DFT results

According to r2SCAN+rVV10 on r2SCAN geometries, (001) cleavage through a layer of substitutional Cu on Mo sites in MoSi2 in I4/mmm (C11b structure, 2.44 Cu per nm² or 1 per 4 primitive cells of the plane, neutral cell, cut between atomic planes 1.33 Å apart, with Si outermost on both sides) (remark: not checked against measurements) has a change in work of separation per Cu solute atom vs. the undoped crystal, without surface relaxation of -2.12 eV, an ideal cleavage strength (rigid separation, estimated at the opening where the r2SCAN stress peaks) of 31.8 GPa and a relative change in maximum cleavage stress with respect to the pristine crystal, estimated at the separation where the r²SCAN traction peaks of -12.4 %.